When CdZnMg₅Se₇ (#44) is calculated with r2SCAN, the enthalpy of mixing ΔH_mix from the Immm end members Mg₅Zn₂Se₇ and Mg₅Cd₂Se₇ is -0.246 meV atom⁻¹.